Simulation summary

| Compound | Space group | Case | Theory | Result |
|---|---|---|---|---|
| Li2GaCrO4 | P2/c | - | DFT (PBEsol) | bandwidth W of the frontier d manifold 1.02 eV; largest hopping integral in the frontier d bands 0.294 eV; on-site energy spread within the frontier d manifold 0.09 eV |
| beta-TiCl3 | - | bands: r2scan | r2SCAN meta-GGA | bandwidth W of the frontier d manifold 3.79 eV; largest hopping integral in the frontier d bands 0.681 eV; number of dimensions spanned by the strong hopping paths 1; on-site energy spread within the frontier d manifold 1.74 eV |
| MgRhF7 | Imma | - | DFT (PBEsol) | bandwidth W of the frontier d manifold 0.44 eV; largest hopping integral in the frontier d bands 0.063 eV; on-site energy spread within the frontier d manifold 0.13 eV |
| NaLaTc2O6 | Pmn21 | bands: pbesol | DFT (PBEsol) | bandwidth W of the frontier d manifold 3.11 eV; largest hopping integral in the frontier d bands 0.346 eV; on-site energy spread within the frontier d manifold 0.07 eV |
| orthorhombic Mn1 Na2 O4 | Cmcm | bands: r2scan | r2SCAN meta-GGA | bandwidth W of the frontier d manifold 0.69 eV; largest hopping integral in the frontier d bands 0.067 eV; on-site energy spread within the frontier d manifold 0.08 eV |
| monoclinic F3 Fe1 Fr1 | C2/c | bands: r2scan | r2SCAN meta-GGA | bandwidth W of the frontier d manifold 3.31 eV; largest hopping integral in the frontier d bands 0.353 eV; on-site energy spread within the frontier d manifold 2.55 eV |
| orthorhombic Br4 Cu1 V1 | Cmcm | bands: r2scan | r2SCAN meta-GGA | bandwidth W of the frontier d manifold 1.29 eV; largest hopping integral in the frontier d bands 0.145 eV; on-site energy spread within the frontier d manifold 0.44 eV |
| MgTiSCl3 | Pc | bands: r2scan | r2SCAN meta-GGA | bandwidth W of the frontier d manifold 1.21 eV; largest hopping integral in the frontier d bands 0.259 eV; number of dimensions spanned by the strong hopping paths 2; on-site energy spread within the frontier d manifold 0.19 eV |
| NaAgF3 | Pnma | bands: r2scan | r2SCAN meta-GGA | bandwidth W of the frontier d manifold 1.21 eV; largest hopping integral in the frontier d bands 0.190 eV; number of dimensions spanned by the strong hopping paths 1; on-site energy spread within the frontier d manifold 0.00 eV |
| CaNiSi2O6 | C2/c | - | DFT (PBEsol) | bandwidth W of the frontier d manifold 0.50 eV; largest hopping integral in the frontier d bands 0.080 eV; on-site energy spread within the frontier d manifold 0.00 eV |
| Ra2MnNbO6 | I4/mmm | - | DFT (PBEsol) | bandwidth W of the frontier d manifold 1.57 eV; largest hopping integral in the frontier d bands 0.137 eV; on-site energy spread within the frontier d manifold 0.56 eV |
| tetragonal Cu2 O3 Zn1 | I-4m2 | bands: pbesol | DFT (PBEsol) | bandwidth W of the frontier d manifold 1.58 eV; largest hopping integral in the frontier d bands 0.161 eV; on-site energy spread within the frontier d manifold 0.00 eV |
| orthorhombic Ag1 F3 H1 | Pnma | bands: r2scan | r2SCAN meta-GGA | bandwidth W of the frontier d manifold 1.57 eV; largest hopping integral in the frontier d bands 0.190 eV; number of dimensions spanned by the strong hopping paths 2; on-site energy spread within the frontier d manifold 0.00 eV |
| LiFeO2 | Pna21 | bands: r2scan | r2SCAN meta-GGA | bandwidth W of the frontier d manifold 2.99 eV; largest hopping integral in the frontier d bands 0.571 eV; on-site energy spread within the frontier d manifold 1.45 eV |
| orthorhombic Cr1 Li3 O4 | Pmn2_1 | bands: r2scan | r2SCAN meta-GGA | bandwidth W of the frontier d manifold 0.30 eV; largest hopping integral in the frontier d bands 0.032 eV; number of dimensions spanned by the strong hopping paths 3; on-site energy spread within the frontier d manifold 0.03 eV |
| monoclinic F8 Mn1 Sb1 | C2 | bands: r2scan | r2SCAN meta-GGA | bandwidth W of the frontier d manifold 2.03 eV; largest hopping integral in the frontier d bands 0.124 eV; on-site energy spread within the frontier d manifold 1.72 eV |